{"compound": "Ge", "system": "Si_{Ge}–F_{i}, q = +1, C1, experimental lattice constants", "method": "HSE06 hybrid DFT", "bond length r(Si–F) at the defect centre (64-site cell, one-point Brillouin-zone sampling) [Å]": 1.684}
{"compound": "CH3CH(CH2)N adsorbed on CoSi2(110) exposing both Co and Si atoms", "method": "RPBE//rev-vdW-DF2", "remark": "the same calculation in rev-vdW-DF2 missed its lab check", "ΔE_form with CH4, NH3 and H2 gases as the energy reference [eV]": 3.17}
{"compound": "amorphous HfO2 with 6.7 OH groups/nm²", "system": "N atom (bonded to 2 C and Si, and to Hf of the surface) of intact adsorbed SiH3(NMe2), at a coverage of 0.84/nm²", "method": "HSE06 ΔSCF on r2SCAN+rVV10 geometries", "remark": "its lab check passed, but had no case like this; one small patch, and a learned potential made the glass", "BE(N 1s) relative to E_vac of the surface prior to adsorption (single-line experimental calibration) [eV]": 403.96}
{"compound": "gaseous Ti2(iPr-amd)2Cl6", "system": "from the crystalline phase in P21/c with Z_prim = 2", "method": "r2SCAN on an unrelaxed geometry taken from a crystal", "energy of S = 1 above S = 0 [kJ/mol]": 201, "energy of S = 2 above S = 0 [kJ/mol]": 417, "energy of S = 3 above S = 0 [kJ/mol]": 786}
{"compound": "NH2/H-terminated Si(100)-(2×1) (one of each per dimer, all NH2 on the same side of the dimer row)", "system": "Si atom (bonded to 4 F, and to N of the surface) of intact adsorbed SiF4, at a coverage of 0.85/nm²", "method": "r2SCAN ΔSCF on r2SCAN+rVV10 geometries", "remark": "not checked against measurements", "Si 2p3/2 chemical shift referenced to the silicon atom bonded to 4 F in the free SiF4 molecule [eV]": -3.61, "Si 2p3/2 initial-state shift vs. Si bound to 4 F in SiF4(g) [eV]": -1.39, "final-state effect on the Si 2p3/2 core-electron binding energy shift from Si bonded to 4 F in gaseous SiF4 [eV]": -2.22}
{"compound": "aqueous cleavage of the Si-P bond in Si(OH)3-PH2 (cluster model of phosphorus-doped silicon) by OH⁻", "system": "3 additional explicit H₂O, etchant at 1 mol L⁻¹, associative reaction path", "method": "PBE0-D3(BJ)/SMD//B3LYP-D4", "remark": "this method missed its lab check; in ωB97M-V/SMD it lies below a neighboring minimum, so is no barrier from that side", "G_rel(TS2) at 25 °C (Si–P bond rupture, isolated reactants = 0) [kJ/mol]": 12.0}
{"compound": "additional germanium atom in the amorphous AlN matrix", "system": "total charge 0, sample mean over the set of cells", "method": "r2SCAN meta-GGA", "remark": "not checked against measurements; a learned potential made the glass; a lower path may be missing", "barrier for 10 Å migration out of its deepest site [eV]": 4.37}
{"compound": "indium zinc oxide (amorphous, 1 In per 3 Zn)", "system": "O atom (bonded to 1 In and 3 Zn; to 1 In and 4 Zn without the defect; 3.06 Å from the defect) at an O vacancy holding two H (charge +2; as one H on metal and a hydroxyl; the missing O was bonded to 1 In and 3 Zn; nearest metals In at 1.9 Å, Zn at 2.2 Å, Zn at 2.2 Å, Zn at 2.3 Å and In at 3.3 Å)", "method": "r2SCAN meta-GGA", "remark": "not checked against measurements; a learned potential made the glass; without the cell's charged background, about 0.2 eV higher per unit of positive charge; with the core hole its sign may differ", "O 1s XPS binding energy shift (initial-state approximation) referenced to the mean of all O sites in the defect-free film [eV]": 0.04, "O 1s binding energy shift in the initial-state approximation, relative to the same atom without the defect [eV]": -0.11}
{"compound": "trigonal Ni2Al3", "space_group": "P-3m1, No. 164", "system": "Zn_{Ni}", "method": "RPBE on r2SCAN geometries", "remark": "not checked against measurements", "solution energy of Zn relative to bulk Zn and bulk Ni [eV]": 1.40}
{"compound": "bixbyite In2O3", "space_group": "Ia-3, No. 206", "system": "As_{O}, charge state +3, As relaxed off-center, resembling an interstitial–vacancy pair, free-carrier scattering neglected", "method": "PBEsol (partly with r2SCAN force constants) + T-matrix and Boltzmann transport", "remark": "the same calculation in r2SCAN missed its lab check on dopants that give free carriers; the defect's scattering is probably a little low", "defect density required to reduce the lattice thermal conductivity by 10% at 300 K [per cm³]": 7.7e+18, "defect density required to reduce the lattice thermal conductivity by 50% at 300 K [per cm³]": 1.3e+20}
{"compound": "La atom occupying an Hf site in amorphous Hf41Si11N48", "system": "averaged over the different sites", "method": "PBEsol on r2SCAN geometries", "remark": "not checked against measurements; a learned potential made the glass; some hops end in hardly any well; sites were chosen for an easy hop of the host's atom", "E_m (hop into adjacent Hf vacancy) [eV]": 1.19, "relative activation energy for vacancy hopping vs Hf (barrier difference less binding) [eV]": -1.34}
{"compound": "a Ge vacancy near the interface of SiO2 on Si0.75Ge0.25(110) strained to Si", "system": "4.6 Å into the Si0.75Ge0.25 from interface 2, at a site bonded to 4 Si", "method": "HSE06 hybrid DFT", "remark": "one site in one model; the carrier is trapped on other atoms nearby; its rebonding leaves an atom further out short of a bond", "net magnetic moment (spin only) in charge state -1 [μB]": 1, "shortest distance between Si atoms on opposite sides of the vacancy, charge state -1 [Å]": 2.43, "largest Hirshfeld atomic magnetic moment, on Si, in charge state -1 [μB]": 0.20}
{"compound": "orthorhombic Ca5Zr4O13", "space_group": "Cmc21, No. 36", "method": "DFT-LDA", "remark": "this method missed its lab check", "calculated E_gap [eV]": 4.08}
{"compound": "ordered Hf0.5Zr0.5O2", "space_group": "Pc, No. 7", "system": "La_{Hf}–Ta_{Hf}, polar orthorhombic phase, Hf and Zr in alternate (001) planes, charge -1, spin 1/2, about C1 symmetry, nucleus: Hf with 7 O at 2.04 to 2.27 Å, 5.11 Å from the atom with the most spin", "method": "r2SCAN on HSE06 geometries", "atomic spin population (Voronoi partitioning) [electrons]": 0.001}
{"compound": "reactant-side complex (gas-phase protolysis, BBr2OCH3 + CH3OH → BBr(OCH3)2 + HBr)", "system": "spin multiplicity 1", "method": "ωB97X-D3(BJ)", "H-Br internuclear distance for the bond formed in going from reactants to products [Å]": 2.80, "H-Br Mayer bond order (bond formed by the reaction)": 0.00}
{"compound": "β-Ga2O3 (C2/m) with P on 8.33% of the Ga sites (3.2×10²¹ cm⁻³)", "system": "periodic array of neutral dopants, site beside 4 O, at the undoped r2SCAN lattice, site symmetry m, no spin-orbit coupling", "method": "TASK on r2SCAN geometries", "remark": "not checked against measurements; another form is close in energy, and other methods may prefer it", "calculated first moment of the lowest in-gap impurity band above the VBM [eV]": 0.12, "calculated onset of the lowest impurity band in the gap relative to E_VBM [eV]": 0.06, "calculated E_top − E_VBM of the lowest in-gap impurity band [eV]": 0.16, "filling of the lowest impurity band in the gap [%]": 100, "share on P of the lowest impurity band in the gap [%]": 1, "fraction on the neighbours of P of the lowest impurity band in the gap [%]": 60}